Simulation summary

Q: What does GW (G₀W₀@r2SCAN) give for Pb substituting for Ga in BaSrGa4O8 [Imm2] (1 in 8)?
A: The computed HOMO-LUMO gap is 2.009 eV.

Task: estimate the r2SCAN+rVV10+SOC result for P replacing Te in ordered CdS0.75Te0.25 [Cm] (1 in every 4 substituted) (remark: doubtful: it includes the strain energy of another functional's geometry).
Answer: substitution energy 1.34 eV